Simulation summary

[r2SCAN] orthorhombic HfFe4Si2 (space group Pnnm), element: Fe: ⁵⁷Fe ΔδIS (max − min over sites) = 0.09 mm/s, QS of ⁵⁷Fe = 0.53 mm/s
[r2SCAN] FePtTe3 (space group Pc), element: Fe: ⁵⁷Fe ΔδIS (max − min over sites) = 0.00 mm/s, QS of ⁵⁷Fe = 1.36 mm/s